1. YSeS [No. 129]: r²SCAN+rVV10 net magnetic moment μ 0.0 μB/atom
2. PtSc6Br10 [No. 2]: r²SCAN+rVV10 formation energy per atom -1.8 eV/atom
3. CuBe2BS4 [No. 31]: HSE06 hybrid DFT theoretical Eg (direct) 3.85 eV
4. CsRhPd2Sb2 [No. 164]: DFT (PBEsol) theoretical bandgap energy 0.0 eV
5. RaRh2Si2 [No. 139]: r2SCAN meta-GGA density ρ 7.47 g/cc, energy relative to the most stable decomposition products 6 meV per atom, E_coh per atom 5.20 eV/atom, N(EF) 0.26 per eV per atom
6. Li4SrP2 [No. 166]: G0W0@r²SCAN (with r²SCAN's spin-orbit coupling added) theoretical min. direct gap (G0W0, incl. SOC) 2.92 eV, theoretical direct QP gap minus fundamental QP gap (G_0W_0, SOC included) 0.83 eV
7. LaRu2As2 [No. 139]: phonons alone in PBEsol, at 300 K electronic mean free path ℓ at T = 300 K 3.2 nm
8. Sr2BiVO6 [No. 36]: r2SCAN meta-GGA (remark: without LO-TO splitting) highest optical phonon frequency at Γ 849 cm-1